First-principles data

Compound  Symmetry  Case  Functional  Remark  Result
gaseous SiMe2(CF3)  -  name: dimethyl(trifluoromethyl)silicon  ωB97X-D3(BJ)  -  Hirshfeld charge of the silicon atom 0.28 e; Hirshfeld charge q(CH3) of each methyl ligand -0.05 e; Hirshfeld (stockholder) charge of the trifluoromethyl moiety -0.18 e; Hirshfeld atomic spin population of silicon 0.76; Hirshfeld spin density on each methyl ligand 0.08; sum of Hirshfeld atomic spin populations over the trifluoromethyl ligand 0.07
electron-impact fragmentation of FeH2(CO) gas into the anion FeH2⁻ and the cation CO⁺  -  -  ωB97M-V//ωB97X-D3(BJ)  not checked against measurements; a ground state's spin is unsure  thermochemical onset at 0 K 13.49 eV
hydroxylated α-cristobalite SiO2(101) with 4.9 single silanols per nm²  -  etch step (*O)2Si(OH)2 + H3PO4(g) → (*O)Si(OH)2(OPO(OH)2) + *OH (H3PO4 breaking the Si-O back bond; once the site has reacted with 1 H2O), 1.63 nm² surface cell  ωB97M-V//r2SCAN+rVV10 with a CCSD(T) cluster correction  r2SCAN+rVV10 missed its lab check on barriers; a higher saddle may lie on the way; the saddle may be that of another motion  activation energy from the adsorbed state 1.34 eV; saddle-point energy relative to the separated reactants -0.10 eV; activation energy of the reverse reaction 0.62 eV
Si32C16O48H32 model of organosilicate glass (SiCOH) in which one bridge in four is CH2  -  reaction Si-O + HF → Si-F + H-O of one molecule with one Si-O bond, single site chosen for a low-energy product: bond length 1.62 Å, Si under attack with 4 O neighbors, departing O with 2 Si neighbors and a bond angle of 162°  r2SCAN+rVV10  this method missed its lab check on reaction energies; the glass is a bond-switching model  E(product) − E(empty glass) − E(free molecule) -0.65 eV
gaseous InF3(py)  -  name: trifluoro(pyridine)indium  ωB97M-V//ωB97X-D3(BJ)  -  cation ΔE_relax (neutral geometry → loosely bound fragments) -0.51 eV; anion relaxation energy (E_relaxed − E_neutral geometry) -0.45 eV
isolated Mo atom on suspended defect-free single-layer 2H-WSe2, strained 6% biaxially in tension  -  as-landed position, N_sheet = 81 with PBC  r2SCAN+rVV10  the spin state depends on the k-mesh  HOMO energy relative to the vacuum level on the atom's side -4.39 eV; energy of the lowest unoccupied state referenced to the atom-side vacuum level -4.25 eV
ZnEt2 adsorbed on bare monoclinic ZrO2(-111)  -  associative (non-dissociative) adsorption at 0.75 nm⁻²  RPA@PBEsol//r2SCAN+rVV10  not checked against measurements  ΔE_ads (negative means binding) -1.18 eV
a shorted capacitor of polar (Pca21) Hf0.5Zr0.5O2 (001) between W(110) electrodes  -  8 cation planes thick, ordered alloy, bcc W strained to fit the film, abrupt single-domain model, polarization counted from cubic fluorite, with 1 O added for each outermost cation at its top interface, polarized away from the top interface  LDA on r2SCAN+rVV10 geometries  not checked against measurements; includes any change in the interface's reconstruction  energy relative to the stoichiometric interface (O2 reference at 0 K, uncorrected) -4.27 eV per O added
atomic O/Rh(111), clean surface  -  surface concentration 1.01E14 cm-2  r2SCAN+rVV10  -  deformation energy of the surface 0.17 eV; interaction term of the adsorption energy, with adsorbate and surface in their deformed geometries -5.24 eV; Ec^nl contribution to E_ads -0.11 eV; ΔZPVE upon adsorption 0.08 eV; highest adsorbate harmonic frequency 529 cm-1
rock-salt TiC  Fm-3m  Cu on Ti's site  r2SCAN meta-GGA  not checked against measurements  isotropic elastic dipole (positive for lattice expansion) -1.3 eV
a 4-layer stack of MoS2 in AbA BcB CaC AcA stacking  -  sites lettered from the bottom, anions in capitals  r2SCAN+rVV10  -  vertical distance between the adjacent surface atomic planes of layers 1 and 2, counted from the bottom 3.100 angstrom; vertical distance between the adjacent surface atomic planes of layers 2 and 3, counted from the bottom 3.092 angstrom; vertical distance between the adjacent surface atomic planes of layers 3 and 4, counted from the bottom 3.118 angstrom
zinc substituted for aluminum at the (101)[010] symmetrical tilt grain boundary in theta-CuAl2  -  solute on the Al site 2.4 Å away from the interface plane, boundary area of 0.92 nm² per solute atom  r2SCAN meta-GGA  not checked against measurements; a lower structure of the clean boundary exists  segregation energy relative to a substitutional site in bulk CuAl2 (negative = favorable segregation) -0.08 eV